First-principles data

tetragonal Ga2AlP3 (I-4m2), at 2 GPa by PBE → a-axis length 3.864 Å, lattice parameter c 16.36 Å, mass per unit volume 3.525 g cm⁻³, ⟨dNN⟩ 2.363 Å, shortest Ga–X distance (X in the first shell) 2.365 Å, maximum distance from Ga to its first-shell neighbors 2.368 Å
tetragonal YInN2 (P4/mmm), (001)-plane biaxial strain: -1% by PBEsol → a-axis length 3.338 Å, lattice parameter c 4.803 Å, mass per unit volume 7.189 g cm⁻³, ⟨dNN⟩ 2.361 Å, shortest N–X distance (X in the first shell) 2.361 Å, maximum distance from N to its first-shell neighbors 2.401 Å